Computed values

[r²SCAN+rVV10] C₂MnS₄Ta₄ [P2/m]: shear modulus = 80 GPa, Young's modulus = 198 GPa